PBEsol predicts that the band of the C-C stretch of CH3 bonded to C (mixed with the bend of CH bonded to two C and two Mo; C-C stretch of C bonded to three C and Mo; one mode per cell) at the reacting site after the step Pt(MeCp)Me3 → Pt(MeCp)Me2* + Me* on adsorbate-free Mo(110) (cell covering 1.1 square nanometres) (remark: such values missed their lab check in r2SCAN+rVV10; other bonds also changed, which the equation doesn't show; the product may have lower forms) has a harmonic wavenumber of 1286 cm-1.
rev-vdW-DF2 on r2SCAN+rVV10 geometries gives the reaction Si-C + HBr → Si-Br + H-C of one molecule with one Si-C bond in organosilicate glass (SiCOH) with 25% of its bridges as Si-CH₂-Si (Si₃₂C₁₆O₄₈H₃₂ model) (at a typical Si–C linkage of 1.85 Å, target Si bonded to 2 O and 2 C, leaving C to 2 H and 2 Si, with Si–C–X angles of 110°, 110° and 111°) (remark: the same calculation in r2SCAN+rVV10 missed its lab check on reaction energies; the glass is a bond-switching model) a reaction energy (from the free gas and the empty glass, negative if favourable) of 0.30 eV.
r2SCAN on HSE06 geometries predicts that Sc(Hf)-Liᵢ in m-HfO₂ (charge +1, spin 1/2, about C1 symmetry, nucleus: O with 3 Hf at 2.04 to 2.16 Å, 2.73 Å from the atom with the most spin) has a net spin on the atom (in its Voronoi cell) of 0.084 electrons.
r2SCAN on HSE06 geometries predicts that N(O)-v(Mg) in rock-salt MgO (charge -1, spin 1, about C2v symmetry, nucleus: O with 6 Mg at 2.10 to 2.11 Å, 5.93 Å from the atom with the most spin, mean of 2 alike) has a quadrupole coupling eQVzz/h of ¹⁷O of -0.16 MHz and a net spin on the atom (in its Voronoi cell) of 0.003 electrons.
rev-vdW-DF2 predicts that the band of the umbrella of CH3 bonded to C (one mode per cell) at the reacting site before the step Et* + H* → C2H6 (earlier: C2H6 dissociates at a bond to H) on adsorbate-free Ir(111) (cell covering 1.0 square nanometres) (remark: such values missed their lab check in r2SCAN+rVV10) has a harmonic wavenumber of 1335 cm-1.
transition-state theory on r2SCAN+rVV10 predicts that the reaction O-Cu(hfac)* + H2O → O-Cu(OH)* + Hhfac (co-reactant's ligand exchange; following O-H* + Cu(hfac)2 → O-Cu(hfac)* + Hhfac; the grafted Cu is bonded to one O of the surface) on α-cristobalite SiO₂(101) with 4.9 single Si-OH groups per nm² (cell cross-section 1.63 nm² parallel to the surface) (remark: this method missed its lab check on barriers; a higher saddle may lie on the way; the products lie above the transition state) has a log10 of the rate constant of crossing the barrier in s⁻¹ (from the adsorbed state, 400 °C) of 3.3.
RPBE at r2SCAN's lattice predicts that P(Si)-v(C) in 4H-CSi (4H host, defect with charge +2 and trigonal C3v symmetry) has a mean distance from P to 3 C neighbours (for the defect's P) of 1.822 Å.
PBE0-D3(BJ)//ωB97X-D3(BJ) predicts that the silylation channel of the gas-phase ReCl₅ + SiHCl₃ reaction leading to Re(SiCl₃)Cl₄ + HCl (remark: not checked against measurements; strong spin-orbit coupling is left out; an atom bridges the metal and another atom in the product) has a reaction enthalpy at 298 K of 42.1 kJ/mol.
PBE0-D3(BJ)/SMD//B3LYP-D4 gives the wet-etch step in which aqueous OH⁻ breaks the In-P bond of the InP cluster model In(OH)₂(H₂O)-PH₂ (hydrolysis in 1 M etchant with 3 extra explicit solvent waters) (remark: this method missed its lab check; includes the metal's uptake of water; the metal may hold too few waters) a Gibbs energy of the first transition state relative to the separated reactants (In-P breaks, 25 °C) of 72.7 kJ/mol and a Gibbs energy of the intermediate relative to the separated reactants (with the bond broken and no new group other than water on the metal, 25 °C) of 59.1 kJ/mol.
RPBE gives diffusion of the pair of substitutional Si and a vacancy on Rh sites along the Σ5 (310)[001] symmetric tilt grain boundary in CsCl-type RhAl (remark: not checked against measurements; a path might leave an antisite behind) a migration barrier (along [1-30]) of 4.28 eV, a migration barrier in the easiest direction minus the bulk's of -1.67 eV and a migration barrier in the easiest direction minus the bulk's, plus the segregation energy of -4.00 eV.
ωB97M-V/SMD//B3LYP-D4 gives the aqueous cleavage of the Si-Cl bond of Si(SiH3)3-Cl (a cluster model of silicon after a halogen's etch) by H3PO4 (3 further explicit waters, etchant at 1 mol/L, associative path) (remark: this method missed its lab check; the change with temperature is unreliable; rough, as its top isn't a saddle) a Gibbs energy barrier at 80 °C (largest rise from the reactants or any minimum reached first) of 64.5 kJ/mol, a log10 of the Eyring rate per bond in s⁻¹ (80 °C, 1 mol/L of etchant) of 3.3, a Gibbs energy barrier at 160 °C (largest rise from the reactants or any minimum reached first) of 82.1 kJ/mol and a log10 of the Eyring rate per bond in s⁻¹ (160 °C, 1 mol/L of etchant) of 3.1.
HSE06 on r2SCAN+rVV10 geometries predicts that tetragonal (P42/nmc) ZrO2 with Tb on 18.8% of the cation sites and compensating vacancies on 4.69% of the O sites (stress-free, one quasi-random Zr26Tb6O61 cell) (remark: not checked against measurements; the polar phase is strongly distorted; a more distorted form of the stress-free polar phase is lower; nearer to cubic than to tetragonal; 4f levels left out) has a highest filled level relative to the polar Pca21 phase's (aligned at the anions) of 0.03 eV and a lowest empty level relative to the polar Pca21 phase's (aligned at the anions) of 0.42 eV.
r²SCAN predicts that an O atom (bonded to 1 In, 1 Ga and 2 Zn; to 1 In, 1 Ga and 1 Zn without the defect; 2.96 Å from the defect) at an O vacancy holding two H (charge +2; as one H on metal and a hydroxyl; the missing O was bonded to 1 Ga and 2 Zn; nearest metals Ga at 1.9 Å, Zn at 2.0 Å, Zn at 2.5 Å, Ga at 3.3 Å and Zn at 3.4 Å) in amorphous phase of In-Ga-Zn-O with 1:1:2 cation stoichiometry (remark: not checked against measurements; a learned potential made the glass; without the cell's charged background, about 0.2 eV higher per unit of positive charge; with the core hole its sign may differ) has an initial-state O 1s binding-energy shift (relative to its element's mean in the defect-free film) of -0.02 eV and an initial-state O 1s binding-energy shift (relative to the same atom without the defect) of 0.20 eV.
HSE06 predicts that Pd on Si's site in zinc-blende SiGe (F-43m) (an ordered alloy, charge +1, spin 1/2, about C3v symmetry, nucleus: Si with 4 Ge at 2.40 Å, 5.99 Å from the atom with the most spin, mean of 3 alike) (remark: sensitive to the k-mesh; the isotropic part lacks core polarization) has a principal ²⁹Si hyperfine value (smallest in size) of -5.58 MHz, a principal ²⁹Si hyperfine value (middle in size) of -5.84 MHz and a principal ²⁹Si hyperfine value (largest in size) of -11.4 MHz.
r²SCAN gives Clᵢ in Ag (Fm3̄m, No. 225) (minimum-energy position, CN = 6 (Cl–Ag), via dissociation of HCl into dissolved Cl and free H₂) (remark: not checked against measurements) a solution energy (without zero-point energy) of 3.01 eV and a solution energy (with zero-point energy) of 3.01 eV.
rev-vdW-DF2 gives the elementary step SiF₃CH₃* → CH₃* + SiF₃* on Ti₅Si₃(0001) with mixed Si/Ti termination (remark: this method missed its lab check; the program warned about an electronic state) an activation barrier from the adsorbed reactant of 0.96 eV and an energy of the transition state relative to the gas-phase reactant of -0.43 eV.